Q: What does r2SCAN give for Rb2SbClF4 (Cmcm, #63)?
A: The highest Γ-point phonon frequency without LO–TO splitting is 450 cm^-1, the Raman shift of the strongest line from 120 to 400 cm⁻¹ is 267 cm^-1, the differential Raman cross-section per unit volume of the most intense peak between 120 and 400 cm⁻¹ is 22.0 10⁻⁹ per cm and steradian, the total Raman scattering efficiency in the 120–400 cm⁻¹ range (excluding LO modes) is 86.1 10⁻⁹ per cm and steradian and the area of the dominant Raman band in the 120–400 cm⁻¹ window normalised to the whole-spectrum area is 14 %.

Q: What does r2SCAN+rVV10 give for Cs2AgYCl6 (Fm-3m)?
A: The highest Γ-point phonon frequency without LO–TO splitting is 305 cm^-1, the Raman shift of the strongest line from 120 to 400 cm⁻¹ is 305 cm^-1, the differential Raman cross-section per unit volume of the most intense peak between 120 and 400 cm⁻¹ is 69.9 10⁻⁹ per cm and steradian, the total Raman scattering efficiency in the 120–400 cm⁻¹ range (excluding LO modes) is 106.5 10⁻⁹ per cm and steradian and the area of the dominant Raman band in the 120–400 cm⁻¹ window normalised to the whole-spectrum area is 66 %.

Q: What does r2SCAN+rVV10 give for CaHg2Cl6 (C2/m, #12)?
A: The highest Γ-point phonon frequency without LO–TO splitting is 331 cm^-1, the Raman shift of the strongest line from 120 to 400 cm⁻¹ is 273 cm^-1, the differential Raman cross-section per unit volume of the most intense peak between 120 and 400 cm⁻¹ is 577.6 10⁻⁹ per cm and steradian, the total Raman scattering efficiency in the 120–400 cm⁻¹ range (excluding LO modes) is 620.9 10⁻⁹ per cm and steradian and the integrated intensity of the dominant Raman line in the 120 to 400 cm⁻¹ window normalised to the sum over all lines above 50 cm⁻¹ (LO lines excluded) is 51 %.

Q: What does r2SCAN give for sodium antimonate (P2/m, #10)?
A: The highest Γ-point phonon frequency without LO–TO splitting is 830 cm^-1.

Task: estimate the r2SCAN+D4 result for LaScSe3 (Cmcm, #63).
Answer: highest Γ-point phonon frequency without LO–TO splitting 276 cm^-1, ν (strongest Raman line) 164 cm^-1 and fraction of the total integrated Raman intensity in the strongest peak 61 %

Task: estimate the r2SCAN result for CaAl2Si2 (P-3m1, #164).
Answer: highest Γ-point phonon frequency without LO–TO splitting 383 cm^-1, lowest optical phonon frequency 127 cm^-1 and in-phase vibration frequency of Ca and its periodic replicas 163 cm^-1

Task: estimate the r2SCAN result for Rb2Sr(SeO3)2 (R-3m, #166).
Answer: highest Γ-point phonon frequency without LO–TO splitting 814 cm^-1, ν (strongest IR line) 742 cm^-1, strongest IR peak intensity normalized to the sum of all IR intensities 65 %, I_IR of the most intense line 2618 km/mol per formula unit and total integrated infrared absorption intensity per unit volume 19.47 km/mol per Å³

Q: What does r2SCAN give for Li2PdTl (F-43m, #216)?
A: The highest Γ-point phonon frequency without LO–TO splitting is 353 cm^-1, the lowest optical phonon frequency is 121 cm^-1 and the RMS phonon frequency is 222 cm^-1.

Task: estimate the r2SCAN+rVV10 result for Li2SrSiTe4 (I-42m, #121).
Answer: highest Γ-point phonon frequency without LO–TO splitting 359 cm^-1, ν (strongest IR line) 324 cm^-1, strongest IR peak intensity normalized to the sum of all IR intensities 50 %, I_IR of the most intense line 1078 km/mol per formula unit and total integrated infrared absorption intensity per unit volume 9.09 km/mol per Å³

Q: What does r2SCAN give for cesium hexafluorohafnate (Fm-3m, #225)?
A: The highest Γ-point phonon frequency without LO–TO splitting is 586 cm^-1, the ν (strongest IR line) is 487 cm^-1, the strongest IR peak intensity normalized to the sum of all IR intensities is 60 %, the I_IR of the most intense line is 936 km/mol per formula unit and the total integrated infrared absorption intensity per unit volume is 7.99 km/mol per Å³.

Q: What does r2SCAN+rVV10 give for ZnIBr (I212121, #24)?
A: The highest Γ-point phonon frequency without LO–TO splitting is 211 cm^-1, the Raman shift of the strongest line from 120 to 400 cm⁻¹ is 125 cm^-1, the differential Raman cross-section per unit volume of the most intense peak between 120 and 400 cm⁻¹ is 457.6 10⁻⁹ per cm and steradian, the total Raman scattering efficiency in the 120–400 cm⁻¹ range (excluding LO modes) is 498.0 10⁻⁹ per cm and steradian and the area of the dominant Raman band in the 120–400 cm⁻¹ window normalised to the whole-spectrum area is 48 %.

Task: estimate the r2SCAN result for LiYSi (P-62m, #189).
Answer: highest Γ-point phonon frequency without LO–TO splitting 412 cm^-1, lowest optical phonon frequency 103 cm^-1 and RMS phonon frequency 260 cm^-1

Q: What does r2SCAN+rVV10 give for LaOI (P4/nmm)?
A: The highest Γ-point phonon frequency without LO–TO splitting is 460 cm^-1, the Raman shift of the strongest line from 120 to 400 cm⁻¹ is 310 cm^-1, the differential Raman cross-section per unit volume of the most intense peak between 120 and 400 cm⁻¹ is 133.3 10⁻⁹ per cm and steradian, the total Raman scattering efficiency in the 120–400 cm⁻¹ range (excluding LO modes) is 143.2 10⁻⁹ per cm and steradian and the area of the dominant Raman band in the 120–400 cm⁻¹ window normalised to the whole-spectrum area is 19 %.

Q: What does r2SCAN give for V6OsGe (Pm-3, #200)?
A: The highest Γ-point phonon frequency without LO–TO splitting is 305 cm^-1, the lowest optical phonon frequency is 139 cm^-1 and the RMS phonon frequency is 217 cm^-1.

Q: What does r2SCAN+rVV10 give for titanium oxyfluoride (Cc, #9)?
A: The highest Γ-point phonon frequency without LO–TO splitting is 974 cm^-1, the Raman shift of the strongest line from 120 to 400 cm⁻¹ is 276 cm^-1, the differential Raman cross-section per unit volume of the most intense peak between 120 and 400 cm⁻¹ is 449.0 10⁻⁹ per cm and steradian, the total Raman scattering efficiency in the 120–400 cm⁻¹ range (excluding LO modes) is 1151.8 10⁻⁹ per cm and steradian and the area of the dominant Raman band in the 120–400 cm⁻¹ window normalised to the whole-spectrum area is 17 %.

Task: estimate the r2SCAN result for KLiTe (P4/nmm).
Answer: highest Γ-point phonon frequency without LO–TO splitting 332 cm^-1, ν (strongest Raman line) 112 cm^-1, scattering efficiency S of the strongest band at Raman shifts above 50 cm⁻¹ 71.0 10⁻⁹ per cm and steradian, total Raman efficiency S_tot for shifts above 50 cm⁻¹ without LO lines 137.4 10⁻⁹ per cm and steradian and integrated intensity of the dominant Raman line normalised to the sum over all lines above 50 cm⁻¹ (LO lines excluded) 52 %

Q: What does PBEsol give for double perovskite Ba2YSbO6 (Fm-3m, #225) (window: 700 1400)?
A: The highest Γ-point phonon frequency without LO–TO splitting is 749 cm^-1.

Q: What does r2SCAN+rVV10 give for RbClF2 (R-3m, #166)?
A: The highest Γ-point phonon frequency without LO–TO splitting is 460 cm^-1, the Raman shift of the strongest line from 120 to 400 cm⁻¹ is 154 cm^-1, the differential Raman cross-section per unit volume of the most intense peak between 120 and 400 cm⁻¹ is 143.0 10⁻⁹ per cm and steradian, the total Raman scattering efficiency in the 120–400 cm⁻¹ range (excluding LO modes) is 143.0 10⁻⁹ per cm and steradian and the area of the dominant Raman band in the 120–400 cm⁻¹ window normalised to the whole-spectrum area is 50 %.

Q: What does r2SCAN give for KIO3 (I-42m)?
A: The highest Γ-point phonon frequency without LO–TO splitting is 800 cm^-1, the Raman shift of the strongest line from 700 to 1400 cm⁻¹ is 755 cm^-1, the differential Raman cross-section per unit volume of the most intense peak between 700 and 1400 cm⁻¹ is 1603.3 10⁻⁹ per cm and steradian, the total Raman scattering efficiency in the 700–1400 cm⁻¹ range (excluding LO modes) is 2936.5 10⁻⁹ per cm and steradian and the area of the dominant Raman band in the 700–1400 cm⁻¹ window normalised to the whole-spectrum area is 42 %.

Q: What does r2SCAN give for CaPdGe3 (I4mm)?
A: The highest Γ-point phonon frequency without LO–TO splitting is 230 cm^-1, the lowest optical phonon frequency is 89 cm^-1 and the in-phase vibration frequency of Ca and its periodic replicas is 124 cm^-1.

Q: What does r2SCAN give for Ba(N3)Cl (P21/m, #11)?
A: The highest Γ-point phonon frequency without LO–TO splitting is 2142 cm^-1, the Raman shift of the strongest line from 120 to 400 cm⁻¹ is 201 cm^-1, the differential Raman cross-section per unit volume of the most intense peak between 120 and 400 cm⁻¹ is 276.0 10⁻⁹ per cm and steradian, the total Raman scattering efficiency in the 120–400 cm⁻¹ range (excluding LO modes) is 647.5 10⁻⁹ per cm and steradian and the integrated intensity of the dominant Raman line in the 120 to 400 cm⁻¹ window normalised to the sum over all lines above 50 cm⁻¹ (LO lines excluded) is 35 %.

Task: estimate the r2SCAN result for Sr2PdO3 (Immm, #71).
Answer: highest Γ-point phonon frequency without LO–TO splitting 624 cm^-1 and lowest optical phonon frequency -89 cm^-1

Task: estimate the r2SCAN result for YTiO3Cl (C2/m, #12).
Answer: highest Γ-point phonon frequency without LO–TO splitting 762 cm^-1, Raman shift of the strongest line from 120 to 400 cm⁻¹ 121 cm^-1, differential Raman cross-section per unit volume of the most intense peak between 120 and 400 cm⁻¹ 885.3 10⁻⁹ per cm and steradian, total Raman scattering efficiency in the 120–400 cm⁻¹ range (excluding LO modes) 1492.4 10⁻⁹ per cm and steradian and area of the dominant Raman band in the 120–400 cm⁻¹ window normalised to the whole-spectrum area 36 %

Q: What does r2SCAN+rVV10 give for LiGaBr4 (I-4)?
A: The highest Γ-point phonon frequency without LO–TO splitting is 326 cm^-1, the Raman shift of the strongest line from 120 to 400 cm⁻¹ is 203 cm^-1, the differential Raman cross-section per unit volume of the most intense peak between 120 and 400 cm⁻¹ is 322.9 10⁻⁹ per cm and steradian, the total Raman scattering efficiency in the 120–400 cm⁻¹ range (excluding LO modes) is 351.4 10⁻⁹ per cm and steradian and the area of the dominant Raman band in the 120–400 cm⁻¹ window normalised to the whole-spectrum area is 42 %.

Q: What does r2SCAN+rVV10 give for Cs2LiScCl6 (P-3m1)?
A: The highest Γ-point phonon frequency without LO–TO splitting is 414 cm^-1, the Raman shift of the strongest line from 120 to 400 cm⁻¹ is 285 cm^-1, the differential Raman cross-section per unit volume of the most intense peak between 120 and 400 cm⁻¹ is 86.1 10⁻⁹ per cm and steradian, the total Raman scattering efficiency in the 120–400 cm⁻¹ range (excluding LO modes) is 200.4 10⁻⁹ per cm and steradian and the area of the dominant Raman band in the 120–400 cm⁻¹ window normalised to the whole-spectrum area is 38 %.

Task: estimate the r2SCAN result for rubidium perchlorate (I41/amd, #141).
Answer: highest Γ-point phonon frequency without LO–TO splitting 1149 cm^-1

Q: What does r2SCAN give for Li2RhP2 (P4/mbm, #127)?
A: The highest Γ-point phonon frequency without LO–TO splitting is 499 cm^-1, the lowest optical phonon frequency is 137 cm^-1 and the RMS phonon frequency is 301 cm^-1.

Q: What does r2SCAN+rVV10 give for AlSbCl6 (P63, #173)?
A: The highest Γ-point phonon frequency without LO–TO splitting is 492 cm^-1, the differential Raman cross-section per unit volume of the most intense peak between 120 and 400 cm⁻¹ is 153.2 10⁻⁹ per cm and steradian, the total Raman scattering efficiency in the 120–400 cm⁻¹ range (excluding LO modes) is 523.9 10⁻⁹ per cm and steradian and the area of the dominant Raman band in the 120–400 cm⁻¹ window normalised to the whole-spectrum area is 26 %.

Q: What does r2SCAN+rVV10 give for SnClF (Pnma)?
A: The highest Γ-point phonon frequency without LO–TO splitting is 341 cm^-1.

Q: What does r2SCAN give for KAl(CN2)2 (I-42d)?
A: The highest Γ-point phonon frequency without LO–TO splitting is 2161 cm^-1, the Raman shift of the strongest line from 120 to 400 cm⁻¹ is 185 cm^-1, the differential Raman cross-section per unit volume of the most intense peak between 120 and 400 cm⁻¹ is 56.3 10⁻⁹ per cm and steradian, the total Raman scattering efficiency in the 120–400 cm⁻¹ range (excluding LO modes) is 147.1 10⁻⁹ per cm and steradian and the area of the dominant Raman band in the 120–400 cm⁻¹ window normalised to the whole-spectrum area is 17 %.

Task: estimate the r2SCAN result for TeOF2 (Cmcm, #63).
Answer: highest Γ-point phonon frequency without LO–TO splitting 685 cm^-1, Raman shift of the strongest line from 120 to 400 cm⁻¹ 213 cm^-1, differential Raman cross-section per unit volume of the most intense peak between 120 and 400 cm⁻¹ 382.9 10⁻⁹ per cm and steradian, total Raman scattering efficiency in the 120–400 cm⁻¹ range (excluding LO modes) 646.5 10⁻⁹ per cm and steradian and area of the dominant Raman band in the 120–400 cm⁻¹ window normalised to the whole-spectrum area 35 %

Q: What does r2SCAN give for SrHf(BO3)2 (R-3, #148)?
A: The highest Γ-point phonon frequency without LO–TO splitting is 1254 cm^-1, the Raman shift of the strongest line from 700 to 1400 cm⁻¹ is 1254 cm^-1, the differential Raman cross-section per unit volume of the most intense peak between 700 and 1400 cm⁻¹ is 32.0 10⁻⁹ per cm and steradian, the total Raman scattering efficiency in the 700–1400 cm⁻¹ range (excluding LO modes) is 35.7 10⁻⁹ per cm and steradian and the area of the dominant Raman band in the 700–1400 cm⁻¹ window normalised to the whole-spectrum area is 24 %.